DFT results

At the HSE06 level, CH3 on S's site in free-standing monolayer 2H-MoS2 (remark: the same atoms are lower as another defect; not checked against measurements) shows a formation energy when neutral (from graphite, H2 gas and α-S) of 3.00 eV.
At the HSE06 level, interstitial O inside the layer in free-standing monolayer 2H-MoTe2 (remark: not checked against measurements) shows a formation energy when neutral (from O2 gas) of -0.17 eV.
According to r2SCAN+rVV10, Au on W's site in free-standing monolayer 2H-WSe2 (remark: a lower bound, as the guest's own compounds aren't counted; not checked against measurements) has a formation energy when neutral (W-rich, with Au from fcc Au) of 5.45 eV and a formation energy when neutral (Se-rich, with Au from fcc Au) of 3.83 eV.
At the rev-vdW-DF2 level, Ti_i (intralayer) in free-standing monolayer 2H-MoSe$_2$ (remark: the same atoms are lower as another defect; not checked against measurements) shows a formation energy when neutral (from hcp Ti) of 2.53 eV.
At the HSE06 level, vanadium on S's site in free-standing monolayer 2H-WS$_2$ (remark: a hybrid suits the metal reservoir poorly; not checked against measurements) shows a formation energy when neutral (from bcc V and α-S) of 3.46 eV.
At the r2SCAN+rVV10 level, free-standing hexagonal BN monolayer with one B atom replaced by Si (remark: depends on the cell's size; a lower bound, as the guest's own compounds aren't counted; not checked against measurements) shows a formation energy when neutral (B-rich, with Si from diamond-structure Si) of 2.94 eV and a formation energy when neutral (N-rich, with Si from diamond-structure Si) of 0.26 eV.
According to rev-vdW-DF2, substitutional defect Au_Se in an unsupported 1T-PtSe$_2$ sheet one monolayer thick (remark: depends on the cell's size; a lower bound, as the guest's own compounds aren't counted; not checked against measurements) has a formation energy when neutral (Pt-rich, with Au from fcc Au) of 1.52 eV and a formation energy when neutral (Se-rich, with Au from fcc Au) of 1.96 eV.